Computed values

Cu₂Ga₂GeSiS₈ (space group #5) by HSE → computed direct gap E_g^dir 2.25 eV, computed E_g^SOC 2.24 eV, density 3.68 g/cm^3, E_compound − E_competing phases 42 meV per atom
Li₄Ca₃Si₂N₆(201̄) slab (space group #12) by r2SCAN+rVV10 → E_surf 0.94 J/m2
Ba₂ZnTaO₆ (space group #225) by r²SCAN → modulus of elasticity in shear 55 GPa, Young's modulus E 144 GPa
Er₆PtI₁₀ (space group #2), nonmagnetic calculation by r2SCAN+rVV10 → atomic volume 36.4 Å³/atom
TlSrO₂(101̄7) slab (space group #166) by r²SCAN (remark: perhaps lowered by a distortion) → E_surf 0.11 J/m2
Co₄GaGe₃ (space group #146) by r²SCAN → maximum local moment m_max 0.89 μ_B, spontaneous magnetization 0.36 T, Fermi-level spin polarization magnitude 100 %, energetic preference for ferromagnetism over the lowest-lying alternative ordering 15 meV per magnetic atom
Zr2Ta3C3N (space group P3m1), (10-12) surface by r²SCAN → E_surf 2.51 J/m2
Ta₂Pt₂C (space group #164) by r²SCAN → E_form -0.56 eV/atom